Simulation summary

formula & space group & functional & remark & E_form [eV per atom] & experiment \\
\hline
Sn8Se5S3 & Cm, No. 8 & MACE-MPA-0 (machine-learned potential) & doubtful: it includes the strain energy of another functional's geometry & -0.44 & - \\
Mn2BiSbSe4I2 & Cm & DFT (LDA) & - & -0.43 & - \\
NaKSb2O6 & R3, No. 146 & DFT-r2SCAN & - & -1.83 & - \\
VS2 & R-3m, No. 166 & PBE+D3(BJ) & - & -0.97 & - \\
Al6AsP2Sb3 & P31m & DFT-r2SCAN & - & -0.41 & - \\
H4NBr & P-43m & PET-OMAD-S+D3(BJ) (machine-learned potential) & - & -0.71 & H4NBr (cubic, Pm-3m): formation enthalpy = -270.7 kJ/mol (298 K) \\
Ti4Ta2MoWSi8 & Amm2 & PET-MAD-S 1.6 (machine-learned potential) & - & -0.33 & - \\
Sn2TiSiO8 & P3m1, No. 156 & optB88-vdW & doubtful: it includes the strain energy of another functional's geometry & -1.99 & - \\